Simulation summary

Mo on Co's site in hcp Co (P63/mmc) was studied in RPBE, where its local magnetic moment on the solute atom equals -0.6 Bohr magnetons and its difference in total spin moment between the defective and perfect supercells, M(defect) − M(perfect) equals -4.8 Bohr magnetons.

Within GGA-PBEsol, Co on Cu's site in Cu (Fm-3m) is found to have a local magnetic moment on the solute atom of 1.0 Bohr magnetons and a difference in total spin moment between the defective and perfect supercells, M(defect) − M(perfect) of 0.9 Bohr magnetons.

Within r²SCAN, a Mn_Ru center in hcp elemental ruthenium (P6₃/mmc) is found to have a local magnetic moment on the solute atom of 3.1 Bohr magnetons and a difference in total spin moment between the defective and perfect supercells, M(defect) − M(perfect) of 1.8 Bohr magnetons.

Fe on Al's site in Al (Fm-3m) was studied in GGA-PBEsol, where its local magnetic moment on the solute atom equals 0.2 Bohr magnetons and its difference in total spin moment between the defective and perfect supercells, M(defect) − M(perfect) equals 0.2 Bohr magnetons.

Within r²SCAN, V_Ir-Cr_Ir in fcc iridium (Fm-3m) (in the lowest-energy configuration along its migration path) is found to have a local magnetic moment on the solute atom of 2.2 Bohr magnetons and a difference in total spin moment between the defective and perfect supercells, M(defect) − M(perfect) of 0.8 Bohr magnetons.

A Cr_Ag center in face-centered cubic metallic silver was studied in r²SCAN, where its local magnetic moment on the solute atom equals 4.0 Bohr magnetons and its difference in total spin moment between the defective and perfect supercells, M(defect) − M(perfect) equals 4.4 Bohr magnetons.